Computed values

Zr2ZnN (Cmcm, no. 63)
functional: optPBE-vdW
mean atomic volume: 16 Å³/atom

WAgCu (I4mm)
functional: EAM (force field)
mean atomic volume: 16 Å³/atom

Cd3Zn2Te5 (Cm, no. 8)
functional: GAM
mean atomic volume: 36 Å³/atom

ZrVMo2N4 (P2/m, no. 10)
functional: r2SCAN
mean atomic volume: 10 Å³/atom

SbGaO3 (Cm, no. 8)
functional: r2SCAN
mean atomic volume: 13 Å³/atom

SnGeO4 (C2/m)
functional: r2SCAN
mean atomic volume: 13 Å³/atom

ZrCoNiZn (F-43m, no. 216)
functional: r2SCAN+rVV10
mean atomic volume: 13 Å³/atom

CdHg4SeTe4 (P1)
functional: r2SCAN
mean atomic volume: 34 Å³/atom